Calculated properties

Formula & Symmetry & System & Functional & Remark & Result \\
\hline
SnZnSe$_2$ & - & atomically thin sheet & DFT (r2SCAN) & doubtful & electron affinity 4.9 eV \\
PtAu & R$\bar{3}$m, no. 166 & - & DFT (PBEsol) & - & density of states within about 0.2 eV of the Fermi level 0.582 states/eV per atom; mean Fermi velocity 6.559 10⁵ m/s \\
Ti$_3$C$_2$ MXene & P6$_3$/mmc, no. 194 & - & DFT (PBEsol) & - & theoretical band gap 0.0 eV \\
TaNbAl10 & P312 & +2.25% biaxial strain in the (0001) plane, other dimensions held & rev-vdW-DF2 & - & theoretical band gap 0.0 eV \\